{"compound": "cubic OsAl", "space_group": "Pm-3m, #221", "system": "freestanding 1.48-nm-thick (110)-oriented thin film, at 300 K, for charge transport in the [001] direction in a slab of 7 atomic planes", "method": "r2SCAN meta-GGA", "remark": "not checked against measurements", "Sharvin conductance per unit width with EF shifted by -0.2 eV [G₀/nm]": 22.9, "Sharvin conductance per unit width with EF shifted by -0.1 eV [G₀/nm]": 22.2, "Sharvin conductance per unit width with EF shifted by +0.1 eV [G₀/nm]": 21.3, "Sharvin conductance per unit width with EF shifted by +0.2 eV [G₀/nm]": 19.9}
{"compound": "cubic OsSi", "space_group": "Pm-3m, #221", "system": "freestanding 0.83-nm-thick (110)-oriented thin film, at 300 K, for charge transport in the [001] direction in a slab of 4 atomic planes", "method": "PBEsol + non-self-consistent spin-orbit coupling on rescaled r2SCAN geometries", "remark": "not checked against measurements", "Sharvin conductance per unit width with EF shifted by -0.2 eV [G₀/nm]": 7.39, "Sharvin conductance per unit width with EF shifted by -0.1 eV [G₀/nm]": 8.54, "Sharvin conductance per unit width with EF shifted by +0.1 eV [G₀/nm]": 8.13, "Sharvin conductance per unit width with EF shifted by +0.2 eV [G₀/nm]": 8.12}
{"compound": "tetragonal TaAs", "space_group": "I4_1md, #109", "system": "freestanding 1.17-nm-thick (001)-oriented thin film, 8-atomic-layer asymmetric slab, ordered O adsorption on the Ta-terminated top side at 8.4 × 10¹⁴ atoms/cm², 300 K, conduction along the low-conductance in-plane <100> axis", "method": "PBEsol + non-self-consistent spin-orbit coupling on rescaled r2SCAN geometries", "remark": "not checked against measurements", "Sharvin conductance per unit width with EF shifted by -0.2 eV [G₀/nm]": 6.03, "Sharvin conductance per unit width with EF shifted by -0.1 eV [G₀/nm]": 5.45, "Sharvin conductance per unit width with EF shifted by +0.1 eV [G₀/nm]": 3.69, "Sharvin conductance per unit width with EF shifted by +0.2 eV [G₀/nm]": 3.64}
{"compound": "tetragonal NbP", "space_group": "I4_1md, #109", "system": "freestanding 1.09-nm-thick (112)-oriented thin film, 10-atomic-layer slab with inequivalent surfaces, ordered Cl overlayer adsorbed on the Nb-terminated top at a coverage of 3.4 atoms nm⁻², current in the [1-10] direction at 300 K", "method": "PBEsol on rescaled r2SCAN geometries", "remark": "not checked against measurements; functionals differ widely on its moments", "G_ball/W [G₀/nm]": 2.98, "Sharvin conductance per unit cross section GSh/A [×10¹⁵ S/m²]": 0.213, "ballistic conductance per unit area relative to bulk": 2.96, "σ/σ_bulk in the constant relaxation time approximation with τ = τ_bulk": 1.14, "ballistic conductance relative to the clean film along the same crystal direction": 0.808}
{"compound": "cubic Ni", "space_group": "Fm-3m, #225", "system": "freestanding 1.73-nm-thick (100)-oriented thin film, at 300 K, for charge transport in the [011] direction in a slab of 10 atomic planes", "method": "GGA-PBEsol", "remark": "not checked against measurements; a lower magnetic state may have been missed", "G_ball/W [G₀/nm]": 36.2, "Sharvin conductance per unit cross section GSh/A [×10¹⁵ S/m²]": 1.62, "ballistic conductance per unit area relative to bulk": 0.851, "σ/σ_bulk in the constant relaxation time approximation with τ = τ_bulk": 0.806, "G↑/(G↑ + G↓) in the ballistic limit (↑ = majority spin) [%]": 32}
{"compound": "hexagonal Os", "space_group": "P6_3/mmc, #194", "system": "freestanding 1.08-nm-thick (0001)-oriented thin film, 5 atomic layers thick, top surface covered by an ordered nitrogen overlayer at 7.7 atoms nm⁻², T = 300 K, current ∥ [1-100]", "method": "r2SCAN meta-GGA", "remark": "not checked against measurements", "G_ball/W [G₀/nm]": 16.8, "Sharvin conductance per unit cross section GSh/A [×10¹⁵ S/m²]": 1.21, "ballistic conductance per unit area relative to bulk": 1.07, "σ/σ_bulk in the constant relaxation time approximation with τ = τ_bulk": 0.733, "ballistic conductance relative to the clean film along the same crystal direction": 0.775}
{"compound": "orthorhombic PdSi", "space_group": "Pnma, #62", "system": "freestanding 0.86-nm-thick (010)-oriented thin film, at 300 K, for charge transport in the [100] direction in a slab of 5 atomic planes", "method": "RPBE on rescaled r2SCAN geometries", "remark": "not checked against measurements", "G_ball/W [G₀/nm]": 5.39, "Sharvin conductance per unit cross section GSh/A [×10¹⁵ S/m²]": 0.479, "ballistic conductance per unit area relative to bulk": 0.824, "σ/σ_bulk in the constant relaxation time approximation with τ = τ_bulk": 0.427}
{"compound": "cubic ScAl", "space_group": "Pm-3m, #221", "system": "freestanding 0.49-nm-thick (111)-oriented thin film, thickness 5 atomic layers, two Al-terminated surfaces, T = 300 K, I ∥ [10-1]", "method": "RPBE on rescaled r2SCAN geometries", "remark": "not checked against measurements; partly reconstructed from the ideal cut; functionals differ widely on its moments", "Sharvin conductance per unit width with EF shifted by -0.2 eV [G₀/nm]": 1.83, "Sharvin conductance per unit width with EF shifted by -0.1 eV [G₀/nm]": 3.10, "Sharvin conductance per unit width with EF shifted by +0.1 eV [G₀/nm]": 3.78, "Sharvin conductance per unit width with EF shifted by +0.2 eV [G₀/nm]": 2.19}
{"compound": "TiSi2", "space_group": "Fddd", "system": "free-standing 0.87 nm thick (111) film, with a the shortest axis and c the longest, 14 atomic layers, both faces Si-terminated and cut 0.28 Å above the next Si layer, with 4.4 H atoms/nm² adsorbed in an ordered layer on the top face, 300 K, current along [1-10]", "method": "PBEsol on rescaled r2SCAN geometries", "remark": "not checked against measurements", "G_ball/W [G₀/nm]": 3.74, "Sharvin conductance per unit cross section GSh/A [×10¹⁵ S/m²]": 0.335, "ballistic conductance per unit area relative to bulk": 0.537, "σ/σ_bulk in the constant relaxation time approximation with τ = τ_bulk": 0.266}
{"compound": "hexagonal NbSi2", "space_group": "P6_222, #180", "system": "freestanding 0.79-nm-thick (10-10)-oriented thin film, 11 atomic layers, symmetric Si termination, as-cut d12 = 0.66 Å to the subsurface Si layer, T = 300 K, I ∥ [0001]", "method": "RPBE on rescaled r2SCAN geometries", "remark": "not checked against measurements", "Sharvin conductance per unit width with EF shifted by -0.2 eV [G₀/nm]": 4.68, "Sharvin conductance per unit width with EF shifted by -0.1 eV [G₀/nm]": 3.58, "Sharvin conductance per unit width with EF shifted by +0.1 eV [G₀/nm]": 3.52, "Sharvin conductance per unit width with EF shifted by +0.2 eV [G₀/nm]": 3.24}
{"compound": "tetragonal TaP", "space_group": "I4_1md, #109", "system": "freestanding 3.04-nm-thick (112)-oriented thin film, Ta-terminated upper face, dissimilar lower face, 28 atomic layers, I ∥ [1-10] at 300 K", "method": "RPBE on rescaled r2SCAN geometries", "remark": "not checked against measurements; functionals differ widely on its moments", "Sharvin conductance per unit width with EF shifted by -0.2 eV [G₀/nm]": 3.80, "Sharvin conductance per unit width with EF shifted by -0.1 eV [G₀/nm]": 4.09, "Sharvin conductance per unit width with EF shifted by +0.1 eV [G₀/nm]": 3.93, "Sharvin conductance per unit width with EF shifted by +0.2 eV [G₀/nm]": 5.05}
{"compound": "cubic PtAl2", "space_group": "Fm-3m, #225", "system": "freestanding 1.25-nm-thick (110)-oriented thin film, at 300 K, for charge transport in the [1-10] direction in a slab of 6 atomic planes", "method": "PBEsol + non-self-consistent spin-orbit coupling on rescaled r2SCAN geometries", "remark": "not checked against measurements", "Sharvin conductance per unit width with EF shifted by -0.2 eV [G₀/nm]": 8.88, "Sharvin conductance per unit width with EF shifted by -0.1 eV [G₀/nm]": 9.17, "Sharvin conductance per unit width with EF shifted by +0.1 eV [G₀/nm]": 10.1, "Sharvin conductance per unit width with EF shifted by +0.2 eV [G₀/nm]": 10.5}
{"compound": "cubic TaN", "space_group": "Fm-3m, #225", "system": "freestanding 1.14-nm-thick (111)-oriented thin film, thickness 9 atomic layers, two Ta-terminated surfaces, T = 300 K, I ∥ [1-21]", "method": "RPBE on rescaled r2SCAN geometries", "remark": "not checked against measurements", "G_ball/W [G₀/nm]": 13.9, "Sharvin conductance per unit cross section GSh/A [×10¹⁵ S/m²]": 0.936, "ballistic conductance per unit area relative to bulk": 0.576, "σ/σ_bulk in the constant relaxation time approximation with τ = τ_bulk": 0.343}
{"compound": "tetragonal Al3Ti", "space_group": "I4/mmm, #139", "system": "freestanding 2.88-nm-thick (101)-oriented thin film, Al3Ti-type (D022), 33 atomic planes, Al termination on both sides, truncated 0.87 Å above the next Al layer, 300 K, transport direction [1-1-1]", "method": "r2SCAN meta-GGA", "remark": "not checked against measurements", "G_ball/W [G₀/nm]": 15.3, "Sharvin conductance per unit cross section GSh/A [×10¹⁵ S/m²]": 0.413, "ballistic conductance per unit area relative to bulk": 0.801, "σ/σ_bulk in the constant relaxation time approximation with τ = τ_bulk": 0.659}
{"compound": "hexagonal Al3Ir", "space_group": "P6_3/mmc, #194", "system": "freestanding 0.39-nm-thick (0001)-oriented thin film, 3 atomic layers, Al termination top and bottom, bulk-truncated d12 = 1.32 Å to the mixed Al/Ir layer, 300 K, I ∥ [11-20]", "method": "PBEsol + non-self-consistent spin-orbit coupling on rescaled r2SCAN geometries", "remark": "not checked against measurements; run without spin, though it may be magnetic", "G_ball/W [G₀/nm]": 3.77, "Sharvin conductance per unit cross section GSh/A [×10¹⁵ S/m²]": 0.756, "ballistic conductance per unit area relative to bulk": 2.83, "σ/σ_bulk in the constant relaxation time approximation with τ = τ_bulk": 1.51}
{"compound": "cubic NiAl", "space_group": "Pm-3m, #221", "system": "freestanding 5.06-nm-thick (110)-oriented thin film, at 300 K, for charge transport in the [001] direction in a slab of 25 atomic planes", "method": "PBEsol on rescaled r2SCAN geometries", "remark": "not checked against measurements", "Sharvin conductance per unit width with EF shifted by -0.2 eV [G₀/nm]": 62.0, "Sharvin conductance per unit width with EF shifted by -0.1 eV [G₀/nm]": 61.5, "Sharvin conductance per unit width with EF shifted by +0.1 eV [G₀/nm]": 59.3, "Sharvin conductance per unit width with EF shifted by +0.2 eV [G₀/nm]": 56.9}
{"compound": "orthorhombic IrSi", "space_group": "Pnma, #62", "system": "freestanding 1.26-nm-thick (001)-oriented thin film, 16 atomic layers thick, terminated on each side by Si 0.89 Å above the next Ir plane before relaxation, current in the [100] direction at 300 K", "method": "PBEsol + non-self-consistent spin-orbit coupling on rescaled r2SCAN geometries", "remark": "not checked against measurements", "Sharvin conductance per unit width with EF shifted by -0.2 eV [G₀/nm]": 3.78, "Sharvin conductance per unit width with EF shifted by -0.1 eV [G₀/nm]": 3.48, "Sharvin conductance per unit width with EF shifted by +0.1 eV [G₀/nm]": 3.45, "Sharvin conductance per unit width with EF shifted by +0.2 eV [G₀/nm]": 3.23}
{"compound": "Al3Sc", "space_group": "Pm-3m", "system": "free-standing 3.07 nm thick (111) film, 13 atomic layers, with 3.5 F atoms/nm² adsorbed in an ordered layer on the top face, 300 K, current along [1-21]", "method": "RPBE on rescaled r2SCAN geometries", "remark": "not checked against measurements", "Sharvin conductance per unit width with EF shifted by -0.2 eV [G₀/nm]": 14.7, "Sharvin conductance per unit width with EF shifted by -0.1 eV [G₀/nm]": 13.4, "Sharvin conductance per unit width with EF shifted by +0.1 eV [G₀/nm]": 14.0, "Sharvin conductance per unit width with EF shifted by +0.2 eV [G₀/nm]": 13.4}
{"compound": "tetragonal WSi2", "space_group": "I4/mmm, #139", "system": "freestanding 4.09-nm-thick (110)-oriented thin film, at 300 K, for charge transport in the [1-1-1] direction in a slab of 18 atomic planes", "method": "RPBE on rescaled r2SCAN geometries", "remark": "not checked against measurements", "Sharvin conductance per unit width with EF shifted by -0.2 eV [G₀/nm]": 13.9, "Sharvin conductance per unit width with EF shifted by -0.1 eV [G₀/nm]": 11.9, "Sharvin conductance per unit width with EF shifted by +0.1 eV [G₀/nm]": 12.5, "Sharvin conductance per unit width with EF shifted by +0.2 eV [G₀/nm]": 12.1}
{"compound": "Os2Al3", "space_group": "I4/mmm", "system": "free-standing 2.12 nm thick (001) film, 15 atomic layers, both faces Al-terminated and cut 1.26 Å above the next Os layer, 300 K, current along [110]", "method": "r2SCAN meta-GGA", "remark": "not checked against measurements", "G_ball/W [G₀/nm]": 14.2, "Sharvin conductance per unit cross section GSh/A [×10¹⁵ S/m²]": 0.518, "ballistic conductance per unit area relative to bulk": 0.928, "σ/σ_bulk in the constant relaxation time approximation with τ = τ_bulk": 1.03}
{"compound": "hexagonal MoP", "space_group": "P-6m2, #187", "system": "freestanding 3.02-nm-thick (0001)-oriented thin film, 19 atomic layers thick, Mo-terminated top and bottom, top side covered with 5.5 ordered H adatoms per nm², current in the [1-100] direction at 300 K", "method": "RPBE on rescaled r2SCAN geometries", "remark": "not checked against measurements", "G_ball/W [G₀/nm]": 21.9, "Sharvin conductance per unit cross section GSh/A [×10¹⁵ S/m²]": 0.559, "ballistic conductance per unit area relative to bulk": 0.937, "σ/σ_bulk in the constant relaxation time approximation with τ = τ_bulk": 0.644, "ballistic conductance relative to the clean film along the same crystal direction": 0.929}
{"compound": "cubic CoSi", "space_group": "P2_13, #198", "system": "freestanding 1.75-nm-thick (100)-oriented thin film, ordered adsorption of 5.2 F atoms per nm² on the upper surface of a film 32 atomic layers thick, both surfaces ending in Co/Si and cut 0.87 Å above the next Co/Si layer, current flow at 300 K along the in-plane <100> direction that conducts better", "method": "RPBE on rescaled r2SCAN geometries", "remark": "not checked against measurements; functionals differ widely on its moments", "G_ball/W [G₀/nm]": 4.20, "Sharvin conductance per unit cross section GSh/A [×10¹⁵ S/m²]": 0.183, "ballistic conductance per unit area relative to bulk": 2.42, "σ/σ_bulk in the constant relaxation time approximation with τ = τ_bulk": 1.96, "G↑/(G↑ + G↓) in the ballistic limit (↑ = majority spin) [%]": 58, "ballistic conductance relative to the clean film along the same crystal direction": 0.829}
{"compound": "tetragonal NbAs", "space_group": "I4_1md, #109", "system": "freestanding 0.68-nm-thick (112)-oriented thin film, 6-atomic-layer slab with inequivalent surfaces, ordered H overlayer adsorbed on the Nb-terminated top at a coverage of 3.2 atoms nm⁻², current in the [1-10] direction at 300 K", "method": "PBEsol on rescaled r2SCAN geometries", "remark": "not checked against measurements; functionals differ widely on its moments", "Sharvin conductance per unit width with EF shifted by -0.2 eV [G₀/nm]": 1.67, "Sharvin conductance per unit width with EF shifted by -0.1 eV [G₀/nm]": 2.60, "Sharvin conductance per unit width with EF shifted by +0.1 eV [G₀/nm]": 3.54, "Sharvin conductance per unit width with EF shifted by +0.2 eV [G₀/nm]": 2.69}
{"compound": "cubic PtAl", "space_group": "P2_13, #198", "system": "freestanding 1.22-nm-thick (100)-oriented thin film, ordered adsorption of 4.2 H atoms per nm² on the upper surface of a film 10 atomic layers thick, both surfaces ending in Al/Pt and cut 0.92 Å above the next Al/Pt layer, current flow at 300 K along the in-plane <100> direction that conducts better", "method": "PBEsol on rescaled r2SCAN geometries", "remark": "not checked against measurements", "Sharvin conductance per unit width with EF shifted by -0.2 eV [G₀/nm]": 5.18, "Sharvin conductance per unit width with EF shifted by -0.1 eV [G₀/nm]": 4.90, "Sharvin conductance per unit width with EF shifted by +0.1 eV [G₀/nm]": 4.97, "Sharvin conductance per unit width with EF shifted by +0.2 eV [G₀/nm]": 4.65}
{"compound": "cubic HfN", "space_group": "Fm-3m, #225", "system": "freestanding 0.23-nm-thick (100)-oriented thin film, 1-atomic-layer slab, [001] transport direction, 300 K", "method": "PBEsol + non-self-consistent spin-orbit coupling on rescaled r2SCAN geometries", "remark": "not checked against measurements; functionals differ widely on its moments", "G_ball/W [G₀/nm]": 4.10, "Sharvin conductance per unit cross section GSh/A [×10¹⁵ S/m²]": 1.42, "ballistic conductance per unit area relative to bulk": 1.35, "σ/σ_bulk in the constant relaxation time approximation with τ = τ_bulk": 0.668}
{"compound": "trigonal Pd2Al3", "space_group": "P-3m1, #164", "system": "freestanding 1.03-nm-thick (0001)-oriented thin film, 10 atomic layers thick, terminated on each side by Al 1.02 Å above the next Pd plane before relaxation, current in the [11-20] direction at 300 K", "method": "PBEsol + non-self-consistent spin-orbit coupling on rescaled r2SCAN geometries", "remark": "not checked against measurements", "G_ball/W [G₀/nm]": 6.96, "Sharvin conductance per unit cross section GSh/A [×10¹⁵ S/m²]": 0.524, "ballistic conductance per unit area relative to bulk": 0.943, "σ/σ_bulk in the constant relaxation time approximation with τ = τ_bulk": 0.985}
{"compound": "hexagonal VSi2", "space_group": "P6_222, #180", "system": "freestanding 1.48-nm-thick (0001)-oriented thin film, at 300 K, for charge transport in the [10-10] direction in a slab of 7 atomic planes", "method": "PBEsol on rescaled r2SCAN geometries", "remark": "not checked against measurements", "G_ball/W [G₀/nm]": 7.09, "Sharvin conductance per unit cross section GSh/A [×10¹⁵ S/m²]": 0.373, "ballistic conductance per unit area relative to bulk": 0.879, "σ/σ_bulk in the constant relaxation time approximation with τ = τ_bulk": 0.882, "G↑/(G↑ + G↓) in the ballistic limit (↑ = majority spin) [%]": 46}
{"compound": "WC", "space_group": "P-6m2", "system": "free-standing 0.71 nm thick (0001) film, 5 atomic layers, both faces W-terminated, with 6.8 F atoms/nm² adsorbed in an ordered layer on the top face, 300 K, current along [11-20]", "method": "PBEsol + non-self-consistent spin-orbit coupling on rescaled r2SCAN geometries", "remark": "not checked against measurements", "G_ball/W [G₀/nm]": 5.01, "Sharvin conductance per unit cross section GSh/A [×10¹⁵ S/m²]": 0.550, "ballistic conductance per unit area relative to bulk": 1.84, "σ/σ_bulk in the constant relaxation time approximation with τ = τ_bulk": 1.50, "ballistic conductance relative to the clean film along the same crystal direction": 0.821}
{"compound": "cubic Rh", "space_group": "Fm-3m, #225", "system": "freestanding 1.14-nm-thick (100)-oriented thin film, 6 atomic layers thick, top surface covered by an ordered chlorine overlayer at 6.9 atoms nm⁻², T = 300 K, current ∥ [001]", "method": "PBEsol on rescaled r2SCAN geometries", "remark": "not checked against measurements; functionals differ widely on its moments", "G_ball/W [G₀/nm]": 22.4, "Sharvin conductance per unit cross section GSh/A [×10¹⁵ S/m²]": 1.53, "ballistic conductance per unit area relative to bulk": 0.639, "σ/σ_bulk in the constant relaxation time approximation with τ = τ_bulk": 0.386, "ballistic conductance relative to the clean film along the same crystal direction": 0.794}
{"compound": "cubic CoSi2", "space_group": "Fm-3m, #225", "system": "freestanding 1.13-nm-thick (110)-oriented thin film, 6 atomic layers thick, top surface covered by an ordered chlorine overlayer at 5 atoms nm⁻², T = 300 K, current ∥ [001]", "method": "RPBE on rescaled r2SCAN geometries", "remark": "not checked against measurements", "Sharvin conductance per unit width with EF shifted by -0.2 eV [G₀/nm]": 5.25, "Sharvin conductance per unit width with EF shifted by -0.1 eV [G₀/nm]": 5.21, "Sharvin conductance per unit width with EF shifted by +0.1 eV [G₀/nm]": 4.85, "Sharvin conductance per unit width with EF shifted by +0.2 eV [G₀/nm]": 5.38}
{"compound": "cubic Ag", "space_group": "Fm-3m, #225", "system": "freestanding 0.71-nm-thick (111)-oriented thin film, 3 atomic layers thick, top surface covered by an ordered hydrogen overlayer at 6.9 atoms nm⁻², T = 300 K, current ∥ [10-1]", "method": "RPBE on rescaled r2SCAN geometries", "remark": "not checked against measurements", "G_ball/W [G₀/nm]": 4.58, "Sharvin conductance per unit cross section GSh/A [×10¹⁵ S/m²]": 0.487, "ballistic conductance per unit area relative to bulk": 0.562, "σ/σ_bulk in the constant relaxation time approximation with τ = τ_bulk": 0.403, "ballistic conductance relative to the clean film along the same crystal direction": 0.537}
{"compound": "tetragonal Ru2Al3", "space_group": "I4/mmm, #139", "system": "freestanding 0.36-nm-thick (101)-oriented thin film, 6 atomic layers, symmetric Al termination, as-cut d12 = 0.58 Å to the subsurface Al layer, T = 300 K, I ∥ [1-1-1]", "method": "RPBE on rescaled r2SCAN geometries", "remark": "not checked against measurements; partly reconstructed from the ideal cut", "G_ball/W [G₀/nm]": 1.58, "Sharvin conductance per unit cross section GSh/A [×10¹⁵ S/m²]": 0.334, "ballistic conductance per unit area relative to bulk": 1.04, "σ/σ_bulk in the constant relaxation time approximation with τ = τ_bulk": 0.721}